DFT results

Calculations on hydrogen in an interstitial position (H_i) in ordered Ba0.5Sr0.5Al3 (Pmma, No. 51) with r2SCAN yield an interstitial hydrogen binding energy of 0.54 eV, a relaxation volume Ω_rel of an interstitial hydrogen atom of -1.6 Å³ and a M_tot(host cell + one H atom) − M_tot(host cell) of 0.00 μB.

Calculations on hydrogen in an interstitial position (H_i) in Pd8Zr4Lu3 (I4/mmm, No. 139) with r2SCAN yield an interstitial hydrogen binding energy of 1.04 eV, a relaxation volume Ω_rel of an interstitial hydrogen atom of 2.2 Å³ and a M_tot(host cell + one H atom) − M_tot(host cell) of 0.00 μB.

With r2SCAN, we obtain for hydrogen in an interstitial position (H_i) in DySiTe3 (P-31m, No. 162) (remark: 4f moments left out) an interstitial hydrogen binding energy of -0.75 eV, a relaxation volume Ω_rel of an interstitial hydrogen atom of 18.8 Å³ and a M_tot(host cell + one H atom) − M_tot(host cell) of 0.00 μB.

With r2SCAN, we obtain for interstitial H in Zr2Pt2GaSb (P-4m2) an interstitial hydrogen binding energy of -1.18 eV, a relaxation volume Ω_rel of an interstitial hydrogen atom of 3.3 Å³ and a M_tot(host cell + one H atom) − M_tot(host cell) of 0.00 μB.

With r2SCAN, we obtain for hydrogen in an interstitial position (H_i) in Nb2HfB4 (Immm, No. 71) an interstitial hydrogen binding energy of -0.63 eV, a relaxation volume Ω_rel of an interstitial hydrogen atom of 2.1 Å³ and a M_tot(host cell + one H atom) − M_tot(host cell) of 0.00 μB.

Calculations on hydrogen in an interstitial position (H_i) in Ga3CuSm (I4mm, No. 107) with r2SCAN (remark: 4f moments left out) yield an interstitial hydrogen binding energy of -0.53 eV, a relaxation volume Ω_rel of an interstitial hydrogen atom of 4.1 Å³ and a M_tot(host cell + one H atom) − M_tot(host cell) of 0.00 μB.

With r2SCAN, we obtain for interstitial H in HfTaAl6 (P4/mmm) an interstitial hydrogen binding energy of -0.37 eV, a relaxation volume Ω_rel of an interstitial hydrogen atom of 1.7 Å³ and a M_tot(host cell + one H atom) − M_tot(host cell) of 0.00 μB.

Calculations on interstitial H in Dy3Ni6Al2 (Im-3m) with r2SCAN (remark: 4f moments left out) yield an interstitial hydrogen binding energy of 1.06 eV, a relaxation volume Ω_rel of an interstitial hydrogen atom of -2.5 Å³ and a M_tot(host cell + one H atom) − M_tot(host cell) of 0.00 μB.

Calculations on interstitial H in LuFe2Si2 (I4/mmm) with r2SCAN yield an interstitial hydrogen binding energy of -0.55 eV, a relaxation volume Ω_rel of an interstitial hydrogen atom of 1.9 Å³ and a M_tot(host cell + one H atom) − M_tot(host cell) of -0.04 μB.

Calculations on hydrogen in an interstitial position (H_i) in α-AlLiO2 (R-3m, No. 166) with r2SCAN yield an interstitial hydrogen binding energy of -3.62 eV, a relaxation volume Ω_rel of an interstitial hydrogen atom of 7.2 Å³ and a M_tot(host cell + one H atom) − M_tot(host cell) of 1 μB.

With r2SCAN, we obtain for hydrogen in an interstitial position (H_i) in Cu4YLu (Imm2, No. 44) an interstitial hydrogen binding energy of 0.13 eV, a relaxation volume Ω_rel of an interstitial hydrogen atom of 1.3 Å³ and a M_tot(host cell + one H atom) − M_tot(host cell) of 0.00 μB.

With r2SCAN, we obtain for hydrogen in an interstitial position (H_i) in Ni8YCa2Sr (R3m, No. 160) an interstitial hydrogen binding energy of 0.56 eV and a relaxation volume Ω_rel of an interstitial hydrogen atom of 5.1 Å³.

Calculations on hydrogen in an interstitial position (H_i) in Ga2NiLu (Cmcm, No. 63) with r2SCAN yield an interstitial hydrogen binding energy of 0.01 eV, a relaxation volume Ω_rel of an interstitial hydrogen atom of 2.0 Å³ and a M_tot(host cell + one H atom) − M_tot(host cell) of 0.00 μB.

With r2SCAN, we obtain for hydrogen in an interstitial position (H_i) in Re2YSiC (Cmcm, No. 63) an interstitial hydrogen binding energy of -0.61 eV, a relaxation volume Ω_rel of an interstitial hydrogen atom of 3.4 Å³ and a M_tot(host cell + one H atom) − M_tot(host cell) of 0.00 μB.

With r2SCAN, we obtain for hydrogen in an interstitial position (H_i) in D03 Mg3Pr (remark: 4f moments left out) an interstitial hydrogen binding energy of 0.21 eV, a relaxation volume Ω_rel of an interstitial hydrogen atom of 0.6 Å³ and a M_tot(host cell + one H atom) − M_tot(host cell) of 0.00 μB.

Calculations on hydrogen in an interstitial position (H_i) in Al8Re4Y (I4/mmm, No. 139) with r2SCAN yield an interstitial hydrogen binding energy of 0.13 eV, a relaxation volume Ω_rel of an interstitial hydrogen atom of 1.3 Å³ and a M_tot(host cell + one H atom) − M_tot(host cell) of 0.00 μB.

With r2SCAN, we obtain for hydrogen in an interstitial position (H_i) in Rh2SmGe2 (I4/mmm, No. 139) (remark: 4f moments left out) an interstitial hydrogen binding energy of -0.48 eV, a relaxation volume Ω_rel of an interstitial hydrogen atom of 2.5 Å³ and a M_tot(host cell + one H atom) − M_tot(host cell) of 0.00 μB.

Calculations on hydrogen in an interstitial position (H_i) in Cu4PdLa (Cmmm, No. 65) with r2SCAN yield an interstitial hydrogen binding energy of 0.06 eV, a relaxation volume Ω_rel of an interstitial hydrogen atom of 1.7 Å³ and a M_tot(host cell + one H atom) − M_tot(host cell) of 0.00 μB.

With r2SCAN, we obtain for hydrogen in an interstitial position (H_i) in Ni2TbSi2 (I4/mmm, No. 139) (remark: 4f moments left out) an interstitial hydrogen binding energy of -0.29 eV, a relaxation volume Ω_rel of an interstitial hydrogen atom of 2.2 Å³ and a M_tot(host cell + one H atom) − M_tot(host cell) of 0.00 μB.

With r2SCAN, we obtain for hydrogen in an interstitial position (H_i) in cubic Laves phase Al2Ho (remark: 4f moments left out) an interstitial hydrogen binding energy of -0.12 eV, a relaxation volume Ω_rel of an interstitial hydrogen atom of 2.5 Å³ and a M_tot(host cell + one H atom) − M_tot(host cell) of 0.00 μB.

With r2SCAN, we obtain for hydrogen in an interstitial position (H_i) in CdNi2Mg2Gd2 (Cmmm, No. 65) an interstitial hydrogen binding energy of 0.41 eV, a relaxation volume Ω_rel of an interstitial hydrogen atom of 2.9 Å³ and a M_tot(host cell + one H atom) − M_tot(host cell) of 0.10 μB.

With r2SCAN, we obtain for hydrogen in an interstitial position (H_i) in Ga2Ni (Fm-3m, No. 225) an interstitial hydrogen binding energy of -0.70 eV, a relaxation volume Ω_rel of an interstitial hydrogen atom of 2.5 Å³ and a M_tot(host cell + one H atom) − M_tot(host cell) of 0.00 μB.

Calculations on hydrogen in an interstitial position (H_i) in Ga4V2Hf (I4/mmm, No. 139) with r2SCAN yield an interstitial hydrogen binding energy of -0.54 eV, a relaxation volume Ω_rel of an interstitial hydrogen atom of 2.6 Å³ and a M_tot(host cell + one H atom) − M_tot(host cell) of 0.00 μB.

With r2SCAN, we obtain for hydrogen in an interstitial position (H_i) in Ir2ScSi2 (I4/mmm, No. 139) an interstitial hydrogen binding energy of -0.63 eV, a relaxation volume Ω_rel of an interstitial hydrogen atom of 1.8 Å³ and a M_tot(host cell + one H atom) − M_tot(host cell) of 0.00 μB.

Calculations on hydrogen in an interstitial position (H_i) in CoPaB4 (Cmmm, No. 65) with PBE yield an interstitial hydrogen binding energy of -0.78 eV, a relaxation volume Ω_rel of an interstitial hydrogen atom of 2.2 Å³ and a M_tot(host cell + one H atom) − M_tot(host cell) of 0.00 μB.

Calculations on hydrogen in an interstitial position (H_i) in Ni2ScTbSb2 (P-4m2, No. 115) with r2SCAN (remark: 4f moments left out) yield an interstitial hydrogen binding energy of -0.80 eV, a relaxation volume Ω_rel of an interstitial hydrogen atom of 6.5 Å³ and a M_tot(host cell + one H atom) − M_tot(host cell) of 0.00 μB.

With r2SCAN, we obtain for interstitial H in BaAl4 (I4/mmm) an interstitial hydrogen binding energy of -0.26 eV, a relaxation volume Ω_rel of an interstitial hydrogen atom of 4.5 Å³ and a M_tot(host cell + one H atom) − M_tot(host cell) of 0.00 μB.

Calculations on hydrogen in an interstitial position (H_i) in Ga4Cr2Hf (I4/mmm, No. 139) with r2SCAN yield an interstitial hydrogen binding energy of -0.78 eV, a relaxation volume Ω_rel of an interstitial hydrogen atom of 4.1 Å³ and a M_tot(host cell + one H atom) − M_tot(host cell) of 0.00 μB.

With r2SCAN, we obtain for interstitial H in UIrSi3 (I4mm) an interstitial hydrogen binding energy of -0.62 eV, a relaxation volume Ω_rel of an interstitial hydrogen atom of 4.3 Å³ and a M_tot(host cell + one H atom) − M_tot(host cell) of 0.05 μB.

With r2SCAN, we obtain for hydrogen in an interstitial position (H_i) in Al20V2Sr (Fd-3m, No. 227) an interstitial hydrogen binding energy of -0.40 eV, a relaxation volume Ω_rel of an interstitial hydrogen atom of 3.4 Å³ and a M_tot(host cell + one H atom) − M_tot(host cell) of 0.00 μB.

With r2SCAN, we obtain for hydrogen in an interstitial position (H_i) in Ir3PaB2 (P6/mmm, No. 191) an interstitial hydrogen binding energy of -0.92 eV, a relaxation volume Ω_rel of an interstitial hydrogen atom of 2.7 Å³ and a M_tot(host cell + one H atom) − M_tot(host cell) of -0.48 μB.

With r2SCAN, we obtain for hydrogen in an interstitial position (H_i) in MoWSi3 (P4/nmm, No. 129) an interstitial hydrogen binding energy of -0.69 eV, a relaxation volume Ω_rel of an interstitial hydrogen atom of 3.1 Å³ and a M_tot(host cell + one H atom) − M_tot(host cell) of 0.00 μB.